{"compound": "InSbSe3", "space_group": "P3m1", "system": "nanosheet, 2 layers", "method": "rVV10", "remark": "doubtful", "ionization potential [eV]": 5.24}
{"compound": "ordered Zr0.5Ti0.5O2(1 0 0)", "space_group": "P-421m", "system": "7.1 Å film", "method": "OFR2", "ionization potential [eV]": 7.36}